{"compound": "Sc3In3Al2N8", "space_group": "P3m1, #156", "system": "point defect Zn(Al) (site 2 of 2), 1 out of 4", "method": "PBEsol", "net spin moment of the cell [μB]": 1, "largest spin moment on one atom [μB]": 0.190}
{"compound": "Cs3CdCl5", "space_group": "I4/mcm, #140", "system": "point defect In(Cd), 1 out of 4", "method": "r2SCAN", "net spin moment of the cell [μB]": 1, "largest spin moment on one atom [μB]": 0.307}
{"compound": "CaCrF6", "space_group": "R-3, #148", "system": "neutral point defect V(Ca), 32-atom host supercell", "method": "r2SCAN+rVV10", "net spin moment of the cell [μB]": 6, "largest spin moment on one atom [μB]": 1.721}
{"compound": "Tl2Fe3S4", "space_group": "C2/m", "system": "neutral Fe-on-Tl antisite, 36-atom cell", "method": "sX-LDA", "net spin moment of the cell [μB]": 51, "largest spin moment on one atom [μB]": 3.821}
{"compound": "CsCuC2", "space_group": "P42/mmc, #131", "system": "point defect P(C), 1 out of 16", "method": "r2SCAN+D3(BJ)-ATM", "net spin moment of the cell [μB]": 1, "largest spin moment on one atom [μB]": 0.262}
{"compound": "MgCd2ZnO4", "space_group": "Cm, #8", "system": "neutral point defect V(Cd) (site 4 of 4), 32-atom host supercell", "method": "r2SCAN", "net spin moment of the cell [μB]": 2, "largest spin moment on one atom [μB]": 0.424}
{"compound": "rhombohedral LaAlO3", "space_group": "R-3c", "system": "Ru substituting for Al, 12.5% Ru", "method": "PBEsol", "net spin moment of the cell [μB]": 1, "largest spin moment on one atom [μB]": 0.609}
{"compound": "low-pressure Mg3BN3", "system": "point defect Mn(B), 1 out of 6", "method": "r2SCAN", "net spin moment of the cell [μB]": 4, "largest spin moment on one atom [μB]": 3.107}
{"compound": "hexagonal YGaO3", "space_group": "P63cm, #185", "system": "point defect P(O) (site 3 of 4), 1 out of 18", "method": "LDA", "net spin moment of the cell [μB]": 1.003, "largest spin moment on one atom [μB]": 0.237}
{"compound": "BaAl2Ti2O8", "space_group": "P-3", "system": "Ge substituting for Al, 1 in 4", "method": "r2SCAN+rVV10", "net spin moment of the cell [μB]": 0.998, "largest spin moment on one atom [μB]": 0.575}
{"compound": "IrNi8", "space_group": "I4/mmm", "system": "neutral Ir-on-Ni antisite (next to 1 Ir and 11 Ni), 27-atom cell", "method": "r2SCAN", "remark": "doubtful", "net spin moment of the cell [μB]": 20.98}
{"compound": "Al2O3", "space_group": "Pbcn", "system": "Ge substituting for Al, 1 in 16", "method": "PBEsol", "remark": "doubtful: the cell isn't fully relaxed", "net spin moment of the cell [μB]": 1, "largest spin moment on one atom [μB]": 0.240}
{"compound": "In2Ga6Se7S", "space_group": "P3m1, #156", "system": "point defect Cl(Se) (site 3 of 7), 1 out of 21", "method": "rVV10", "remark": "doubtful", "net spin moment of the cell [μB]": 0.341, "largest spin moment on one atom [μB]": 0.028}
{"compound": "KNbO3", "space_group": "Pm, #6", "system": "point defect Rh(Nb), 1 out of 6", "method": "r2SCAN+D3(BJ)", "net spin moment of the cell [μB]": 2, "largest spin moment on one atom [μB]": 0.865}
{"compound": "BeP2", "space_group": "P21/c, #14", "system": "neutral point defect Be(P) (site 2 of 4), 24-atom host supercell", "method": "r2SCAN", "net spin moment of the cell [μB]": 1, "largest spin moment on one atom [μB]": 0.176}
{"compound": "Mg3Y2Si3N8", "space_group": "Pm, #6", "system": "neutral point defect V(N) (site 1 of 6), 32-atom host supercell", "method": "MS-B86bl", "net spin moment of the cell [μB]": 1, "largest spin moment on one atom [μB]": 0.092}
{"compound": "HfZrGe2O8", "space_group": "Pm", "system": "Ga substituting for Ge (site 2 of 2), 1 in 8", "method": "r2SCAN+D3(BJ)", "remark": "doubtful", "net spin moment of the cell [μB]": 0.358, "largest spin moment on one atom [μB]": 0.027}
{"compound": "sillimanite (Al2SiO5)", "system": "point defect Ge(Al) (6-fold site), 1 out of 8", "method": "WC", "remark": "doubtful", "net spin moment of the cell [μB]": 0.499, "largest spin moment on one atom [μB]": 0.143}
{"compound": "stannite Cu2CdGeSe4", "space_group": "I-42m", "system": "Cr substituting for Ge, 1 in 5", "method": "r2SCAN+rVV10", "net spin moment of the cell [μB]": 2, "largest spin moment on one atom [μB]": 2.704}
{"compound": "LiNbO3-type ZnTiO3", "space_group": "R3c, #161", "system": "point defect Ca(Ti), 1 out of 8", "method": "r2SCAN", "net spin moment of the cell [μB]": 2, "largest spin moment on one atom [μB]": 0.209}
{"compound": "ringwoodite (Mg2SiO4)", "system": "point defect Mo(Si), 1 out of 8", "method": "PBEsol+SOC", "net spin moment of the cell [μB]": 2, "largest spin moment on one atom [μB]": 1.548, "largest orbital moment on one atom, in size [μB]": 0.105}
{"compound": "VW2TaS8", "space_group": "P3m1, #156", "system": "neutral point defect Vac(W) (site 1 of 2), 36-atom host supercell", "method": "rVV10", "remark": "doubtful", "net spin moment of the cell [μB]": 3.192}
{"compound": "YbNi4Cd", "space_group": "F-43m", "system": "Cu substituting for Ni, 1 in 16", "method": "mBEEF", "remark": "doubtful; 4f moments left out", "net spin moment of the cell [μB]": 5.04}
{"compound": "WMoS3Se", "space_group": "P-6m2, #187", "system": "vanadium replacing W (site 2 of 2), 1 out of 6", "method": "MVS", "remark": "doubtful", "net spin moment of the cell [μB]": 0.249, "largest spin moment on one atom [μB]": 0.137}
{"compound": "Ga3Al5N7P", "space_group": "P3m1", "system": "Si substituting for Al (site 2 of 5), 1 in 15", "method": "PBEsol", "remark": "doubtful", "net spin moment of the cell [μB]": 0.440, "largest spin moment on one atom [μB]": 0.013}
{"compound": "Y6CoI10", "space_group": "P-1, #2", "system": "neutral point defect Y(I) (site 3 of 5), 34-atom host supercell", "method": "r2SCAN", "remark": "doubtful", "net spin moment of the cell [μB]": 0.000, "largest spin moment on one atom [μB]": 0.355}
{"compound": "NaCrSe2", "space_group": "P-3m1", "system": "Mn substituting for Cr, 1 in 9", "method": "PBEsol", "net spin moment of the cell [μB]": 28, "largest spin moment on one atom [μB]": 3.792}
{"compound": "Mg4CdZnS6", "space_group": "P2/m, #10", "system": "point defect Ag(Cd), 1 out of 4", "method": "r2SCAN", "net spin moment of the cell [μB]": 1, "largest spin moment on one atom [μB]": 0.244}
{"compound": "CrIr3", "space_group": "Pm-3m", "system": "Nb substituting for Cr, 1 in 8", "method": "r2SCAN+rVV10", "remark": "doubtful", "net spin moment of the cell [μB]": 9.87}
{"compound": "α-As2Te3", "system": "point defect Fe(Te) (site 3 of 3), 1 out of 18", "method": "vdW-DF2", "net spin moment of the cell [μB]": 2.001, "largest spin moment on one atom [μB]": 2.109}
{"compound": "brownmillerite-type Ca2Al2O5", "system": "point defect Se(Al) (4-fold site), 1 out of 8", "method": "AM05", "net spin moment of the cell [μB]": 0.999, "largest spin moment on one atom [μB]": 0.361}
{"compound": "Li2B4O7", "space_group": "I41cd", "system": "F substituting for O (site 3 of 4), 1 in 28", "method": "PBEsol", "net spin moment of the cell [μB]": 1, "largest spin moment on one atom [μB]": 0.142}